Task: estimate the HISS result for an Al₄InP₄As(11-20) slab (space group R3m) (t_film = 4.0 Å).
Answer: theoretical band gap 3.19 eV

Q: What does WC give for Y₃Se₂S₂ (space group C2/m)?
A: The theoretical band gap is 0.00 eV.

Task: estimate the rev-vdW-DF2 result for the (10-10) surface of Sc3Rh4Cu (space group R-3m) (6.4 Å film).
Answer: theoretical band gap 0.00 eV

Task: estimate the LDA result for a thin (100)-oriented layer of Ni₃Ge (thickness ≈ 9 Å, Pd substituted for the outermost Ni).
Answer: theoretical band gap 0.00 eV

Q: What does HISS give for a Cu₂NaKTe₂(11-20) slab (space group P-3m1) (t_film = 8.8 Å)?
A: The theoretical band gap is 2.83 eV.

Q: What does HSE give for Ag₆Au₂Mn (space group C2/m)?
A: The theoretical band gap is 0.00 eV.

Q: What does HSE give for a NiIrY₂(100) slab (space group P2₁/m) (t_film = 10.4 Å)?
A: The theoretical band gap is 0.00 eV.

Task: estimate the r²SCAN result for a B₄P₃As(11-20) slab (space group P3m1) (t_film = 4.8 Å).
Answer: theoretical band gap 0.39 eV

Task: estimate the SG4 result for KICl₂ (space group C2/c).
Answer: theoretical band gap 2.35 eV

Task: estimate the HSE06+D3(BJ) result for a two-dimensional (2D) nanosheet of 4Hb-TaS₂ (space group P6₃/mmc) (layer count 3).
Answer: theoretical band gap 0.00 eV

Task: estimate the HSE result for WN2 (space group Fm-3m).
Answer: theoretical band gap 0.00 eV

Task: estimate the r²SCAN result for the (110) surface of TiFe2Rh (space group F-43m) (6.2 Å film) (remark: doubtful).
Answer: theoretical band gap 0.00 eV